Formula	Functional	Remark	E_seg relative to the most stable bulk Cu site (negative = bound) [eV]
H diffusion along the Σ17 (410)[001] symmetric tilt grain boundary in fcc Cu	r²SCAN	this method missed its lab check	-0.27